{"formula": "Hg2Zn3S2Te3", "sg": "Imm2", "xc": "optB88-vdW", "volume [Å³/atom]": 29}
{"formula": "V7Cu", "sg": "Im-3m", "xc": "r2SCAN", "dimensionless electron–phonon coupling λel-ph": 1.106, "conduction-electron mean free path at 300 K [nm]": 1.533}
{"formula": "SbAsV2O8", "sg": "P2", "xc": "r2SCAN", "heat of formation [eV atom⁻¹]": -2.0}
{"formula": "NbTa3CN3", "sg": "P3m1", "xc": "r2SCAN+D3(BJ)-ATM", "heat of formation [eV atom⁻¹]": -1.1}
{"formula": "SrCaSi", "sg": "P42/mmc", "xc": "r2SCAN", "remark": "without LO-TO splitting", "highest Γ-point phonon frequency [cm-1]": 233}
{"formula": "Cu2CdSiSe4", "sg": "I-42m", "xc": "TASK", "effective mass of electrons [m0]": 0.16}
{"formula": "MgHgS2", "sg": "R3m", "xc": "N12", "C13 [GPa]": 38.22, "C33 [GPa]": 89.97, "C44 [GPa]": 15.78, "VRH Poisson's ratio": 0.354, "isotropic aggregate VP [km/s]": 4.021, "transverse elastic wave velocity in the polycrystal [km/s]": 1.910}
{"formula": "In4Te3S", "sg": "Pm", "xc": "r2SCAN", "remark": "doubtful: it relaxed to a cell whose proportions differ from the given one's by over 8%", "volume [Å³/atom]": 32}